DFT results

m-HfO2, Sc–Sc complex (Sc_Hf–Sc_Hf), charge -1, spin 1/2, about C1 symmetry, nucleus: O with 3 Hf at 2.04 to 2.18 Å, 2.71 Å from the atom with the most spin by r²SCAN on HSE06 geometries (remark: this charge is never the stable one; the sign means little, as η is near 1) -> quadrupole coupling eQVzz/h of ¹⁷O 1.33 MHz